Computed values

Calculations on ordered CaBiO<sub>2</sub>I<sub>0.25</sub>Br<sub>0.75</sub> (space group Cm) with DFT (PBEsol) yield a mean interatomic distance between iodine and its 22 nearest neighbouring atoms of 3.726 Å and a mean interatomic distance between bromine and its 22 nearest neighbouring atoms of 3.725 Å.